Computed values

a-SiO₂ slab with 4.1 surface OH per nm², reaction [C2H2O2]H* + RuO4 → [C2H2O2]ORuO2(OH)* at a full inhibitor layer of acetic acid (bound by AcOH + OH* → C2H3O2* + H2O; 3.4 per nm²), simulation cell cross-section 1.45 nm² / r2SCAN+rVV10 (remark: one patch of a glass that a learned potential made; the slab has a lower form) / q_Bader of the reacting C atom at the transition state -0.09 e / q_Bader of the reacting H atom at the transition state 0.46 e
clean (0001) facet of Ru, reaction Ru(EtCp)2 → C14H17Ru* + H* (by C-H scission; Ru(EtCp)2 = bis(ethylcyclopentadienyl)ruthenium) at a full inhibitor layer of trimethoxy(propyl)silane (bound by Si(nPr)(OMe)3 → SiC6H15O3* + ½ H2; 1.9 per nm²), simulation cell cross-section 1.57 nm² / r2SCAN+rVV10 (remark: an unconfirmed saddle) / q_Bader of the reacting C atom at the transition state -0.16 e / q_Bader of the reacting H atom at the transition state -0.04 e
bare Cu(111), reaction Ru(EtCp)2 → C14H17Ru* + H* (by C-H scission; Ru(EtCp)2 = bis(ethylcyclopentadienyl)ruthenium) at a full inhibitor layer of hexafluoroacetylacetone (enol) (bound by Hhfac → C5HO2F6* + ½ H2; 2.7 per nm²), less one molecule per cell,, 1.48 nm² cell / r2SCAN+rVV10 (remark: an unconfirmed saddle; the inhibitors move aside, over an unknown barrier) / q_Bader of the reacting C atom at the transition state -0.34 e / q_Bader of the reacting H atom at the transition state -0.05 e
clean (110) facet of Mo, reaction Mo(CO)6 → Mo(CO)5* + CO* at a full inhibitor layer of HCOOH (bound by HCOOH → CHO2* + ½ H2; 7.2 per nm²), simulation cell cross-section 1.54 nm² / r2SCAN+rVV10 (remark: the inhibitors move aside, over an unknown barrier) / q_Bader of the reacting C atom at the transition state 0.67 e
clean (110) facet of W, reaction Zr(NMe2)4 → C8H23N4Zr* + H* (by C-H scission; Zr(NMe2)4 = tetrakis(dimethylamido)zirconium) at a full inhibitor layer of acetic acid (bound by AcOH → C2H3O2* + ½ H2; 7.4 per nm²), less one molecule per cell,, simulation cell cross-section 1.48 nm² / r2SCAN+rVV10 (remark: an unconfirmed saddle) / q_Bader of the reacting C atom at the transition state 0.56 e / q_Bader of the reacting H atom at the transition state -0.31 e
otherwise H-covered 4H-SiC(000-1) with bilayer steps, reaction H2O(g) → OH* + H* (dissociative adsorption; OH goes to the Si atom and H to the C atom) at an atom of a step's edge and a top atom bonded to it (bare Si and bare C), 2.62 nm² cell / r2SCAN+rVV10 / Bader charge of reacting C (TS) -2.77 e / Bader charge of reacting Si (TS) 2.96 e / Bader charge of reacting O (TS) -1.31 e / Bader charge of reacting H (TS) 0.56 e